Formula & Space group & Case & Method & Remark & Result \\
\hline
CdCu$_{2}$Zn$_{2}$Se$_{5}$ & No. 160 & - & r²SCAN & - & crystallographic density D$_{x}$ 5.591 g/cm^3; average nearest-neighbor distance ⟨d$_{NN}$⟩ 2.432 angstrom; cell length a 3.979 angstrom; c 49.72 angstrom; avg. NN distance at the Cu site (4 neighbors) 2.400 angstrom \\
H$_{2}$InI$_{3}$Br$_{2}$ & No. 1 & - & rVV10 & - & modulus of rigidity (Hill average) 4.50 GPa; Young's modulus (Voigt–Reuss–Hill average) 11.58 GPa; highest Γ-point phonon frequency of the simulation cell 1925 1/cm; E$_{mix}$ (ref. H$_{2}$InI$_{5}$ and H$_{2}$InBr$_{5}$, both P1) 8.259 meV/atom; Poisson's ratio ν$_{H}$ in the Hill approximation 0.288 \\
LaCuGa$_{2}$Al & No. 119 & - & r²SCAN & - & formation energy from the elements -0.58 eV atom⁻¹ \\
ordered Hg$_{0.75}$Zn$_{0.25}$Se & No. 160 & +2% biaxial strain in the (11-20) plane, other dimensions held & MACE-MPA-0 (machine-learned potential) & without LO-TO splitting & highest phonon wavenumber at q = 0 (without LO–TO splitting) 184 1/cm \\
BaCaGa4O8 & Imm2 & at 20 GPa & optB88-vdW & - & calculated min. direct gap 3.645 eV \\
CaGaAlSe$_{2}$S$_{2}$ & No. 4 & -0.8% biaxial strain in the (010) plane & r²SCAN & - & lowest q = 0 optical phonon frequency ν$_{opt}$ (minus sign if imaginary) 29.43 1/cm; direction-averaged optical dielectric constant 5.041; n$_{avg}$ (long-wavelength limit, mean over directions) 2.245 \\
LaZn3In & I4mm & - & GGA-PBEsol & without LO-TO splitting & highest phonon wavenumber at q = 0 (without LO–TO splitting) 195 1/cm \\
CuNiGe$_{3}$O$_{8}$ & No. 8 & - & r²SCAN & - & highest Γ-point phonon frequency of the simulation cell 747.0 1/cm; max. atomic spin moment m$_{s}$ 1.677 μ_B; E$_{mix}$ (ref. Ni$_{2}$Ge$_{3}$O$_{8}$ and Cu$_{2}$Ge$_{3}$O$_{8}$, both C2/m) 1.217 meV/atom \\
wurtzite-stannite Cu$_{2}$CdSiS$_{4}$ & - & -1.5% uniaxial strain along [010] & GGA-PBEsol & doubtful & direction-averaged optical dielectric constant 7.845; n$_{avg}$ (long-wavelength limit, mean over directions) 2.801 \\
Ag$_{2}$CdGeSe$_{2}$S$_{2}$ & No. 1 & - & r²SCAN & without LO-TO splitting & highest phonon wavenumber at q = 0 (without LO–TO splitting) 356 1/cm \\
La6Tl4AlGa & C2/m & - & DFT-LDA & - & density of states N(E) averaged over approximately E$_{F}$ ± 0.4 eV 0.810 states/eV per atom \\
Ca2Li2SeTeF2 & P4mm & - & r2SCAN+rVV10 & - & average electron effective mass 0.39 m₀ \\
Al$_{3}$BN$_{3}$Sb & No. 156 & - & MACE-MPA-0 (machine-learned potential) & doubtful: the cell is unstable against strain in DFT & elastic stiffness c44 4.08 GPa; Poisson's ratio ν$_{H}$ in the Hill approximation 0.398 \\
CdZn4O5 & I4/mmm & - & OFR2 & - & density of states N(E) averaged over approximately E$_{F}$ ± 0.2 eV 0.016 states/eV per atom \\
HfZr2Ti3N6 & C2/m & - & rev-vdW-DF2 & doubtful: it includes the strain energy of another functional's geometry & formation energy from the elements -1.93 eV atom⁻¹ \\
HfTa3Rh4 & Cm & - & GGA-PBEsol & - & density of states N(E) averaged over approximately E$_{F}$ ± 0.4 eV 0.757 states/eV per atom; modulus of rigidity (Hill average) 64.90 GPa; Young's modulus (Voigt–Reuss–Hill average) 177.5 GPa; highest Γ-point phonon frequency of the simulation cell 210.9 1/cm; E$_{mix}$ (ref. TaRh and HfRh, both P21/m) 35.89 meV/atom; Poisson's ratio ν$_{H}$ in the Hill approximation 0.367 \\